Within hybrid DFT (HSE06), substitutional Rh on the Ba site (Rh_{Ba}) in tetragonal barium titanium oxide (remark: the perfect host is probably unstable at 0 K) is found to have a zero-phonon line for hole capture in charge state 0 of 1.86 eV, a structural relaxation energy after a defect of charge 0 captures a hole of 1.79 eV, an average phonon energy ⟨ħω⟩ for hole trapping at a defect of charge 0 of 42 meV and a crossing-point barrier for nonradiative multiphonon hole capture by the center in charge state 0 of 0.00 eV.